Computed values

At the DFT (PBE) level, a neutral missing germanium atom (VGe) (next to 2 Ge, 2 Mo, 3 Si and 3 W) in ordered W0.5Mo0.5GeSi (Amm2) (vs. pure elements, 36 atoms/cell) shows a formation energy of 1.65 eV.
At the DFT (PBE) level, a neutral missing vanadium atom (Va_{V}) in VTa2C3 (P-3m1) (vs. pure elements, 24 atoms/cell) shows a formation energy of 4.20 eV.
At the DFT-LDA level, a neutral missing tantalum atom (VTa) in CuCo3WTa (R3m) (vs. pure elements, 24 atoms/cell) shows a formation energy of 3.67 eV.
At the DFT (PBEsol) level, a neutral missing niobium atom (VNb) (site 1 of 2) in Al9Nb3Ti4 (P4/mmm) (vs. pure elements, 32 atoms/cell) shows a formation energy of 1.65 eV.
At the DFT (PBEsol) level, the neutral oxygen interstitial (O_{i}) in SnSi2Ge3 (P3m1) (vs. pure elements, 24 atoms/cell) shows a formation energy of -2.31 eV.
According to DFT-LDA, a neutral missing silicon atom (VSi) (site 2 of 2) in ordered Sr0.75Ca0.25Si2 (R32) (vs. pure elements, 24 atoms/cell) (remark: doubtful: it includes the strain energy of another functional's geometry) has a formation energy of 1.25 eV.
According to SevenNet-0 (machine-learned potential), a neutral germanium-on-tin antisite defect (GeSn) in ordered Sn0.5Ge0.25Si0.25O2 (C2/m) (vs. pure elements, 36 atoms/cell) has a formation energy of 0.07 eV.
At the DFT-LDA level, a neutral missing nitrogen atom (VN) in Cu4NH (P-42m) (biaxially strained by +1.2% in the (001) plane, supercell of 24 atoms, pure-element chemical potentials) (remark: doubtful: it includes the strain energy of another functional's geometry) shows a formation energy of -0.89 eV.
At the PET-MAD-S 1.6 (machine-learned potential) level, a neutral H interstitial in WN (P-3m1) (36-atom cell, W-rich) shows a formation energy of 1.93 eV.
At the DFT (PBEsol) level, a neutral missing sulfur atom (VS) in Rb4GeS4 (P-43m) (vs. pure elements, 36 atoms/cell) shows a formation energy of 1.83 eV.
At the PET-OMat-S (machine-learned potential) level, a neutral platinum-on-bismuth antisite defect (PtBi) in half-Heusler lanthanum platinum bismuthide (vs. pure elements, 24 atoms/cell) shows a formation energy of 1.40 eV.
At the DFT (PBE) level, a neutral Cl vacancy in RbNiCl3 (P63/mmc) (30-atom cell, from the pure elements) shows a formation energy of 1.75 eV.
At the PET-OMAD-S (machine-learned potential) level, a neutral Zn-on-Mg antisite in MgCdHgZnTe4 (I-4) (32-atom cell, from the pure elements) shows a formation energy of 0.84 eV.
At the SCAN level, a neutral carbon-on-silicon antisite defect (CSi) (3-fold site) in Ge5Si2C5 (Pm) (vs. pure elements, 24 atoms/cell) (remark: doubtful: it includes the strain energy of another functional's geometry) shows a formation energy of 3.76 eV.
According to PBE+D3(BJ), a neutral missing gold atom (VAu) in Au3Rb2KSb2 (R-3m) (vs. pure elements, 32 atoms/cell) (remark: doubtful: it includes the strain energy of another functional's geometry) has a formation energy of 1.00 eV.
According to r2SCAN meta-GGA, a neutral Si vacancy in Ti5Si3 (P63/mcm) (32-atom cell, Si-rich) has a formation energy of 4.09 eV.